Computed values

hybrid DFT (HSE06) gives SbGa₃Se₄Te₂ [#8] a calculated band gap of 1.47 eV.
DFT-PBEsol predicts that BeHgZn2S4 [R3m] (+1.5% uniaxial strain along [1-100]) (remark: doubtful) has a static permittivity of 11.4.
DFT-PBEsol gives Li2SnGeS4 [I-42m] an energy of formation of -0.80 eV per atom.
DFT (r2SCAN) gives Cs₂IF [#123] a calculated band gap of 4.38 eV.
DFT (LDA) predicts that NaSrAlH6 [F-43m] has a mean electron mass of 0.50 electron masses.
r2SCANh predicts that PbSn₄SeTe₄ [#107] (+3% biaxial strain in the (100) plane) has a calculated band gap of 0.36 eV.
TM gives GaAsSSe₃ [#1] (remark: doubtful) a hole mass (harmonic mean over directions) of 0.444 m_e.
SevenNet-0 (machine-learned potential) predicts that Be₂HgZnTe₄ [#156] has a shear modulus (Hill average) of 13.94 GPa, a Young's modulus (Hill average) of 37.99 GPa, an elastic constant C11 of 64.07 GPa, an elastic constant C12 of 38.13 GPa, an elastic constant C13 of 32.44 GPa and an elastic constant C33 of 83.21 GPa.
DFT-PBEsol predicts that AlZr [#164] has a volume of 19.9 Å³ per atom.
r2SCAN+rVV10 predicts that OsAu₅ [#65] has an energy of formation of 0.46 eV per atom.
DFT-PBEsol gives HfMoGe [#62] (-1% biaxial strain in the (010) plane) (remark: without LO-TO splitting) a top optical phonon of 317 cm⁻¹.
DFT-PBEsol gives ZnHgSSe [#9] (remark: doubtful: the gap is so narrow that the bands may be inverted) a hole mass (harmonic mean over directions) of 0.076 m_e.